First-principles data

[transition-state theory on r²SCAN+rVV10] SiO2 with an amorphous structure, one NH3 molecule, at one cell's bottleneck, in a ring of 9 Si and 9 O atoms, centred 1.99 Å from the nearest atom of the undisturbed glass, closest contact H to O 2.14 Å (remark: not checked against measurements; a learned potential made the glass; may hold only below about 10^3 Pa; a lower path may be missing; uncertain by an order of magnitude or more; a real film may be far more permeable): log10 of the permeability in mol/(m s Pa) (that cell's, dilute gas, 25 °C) = -19.9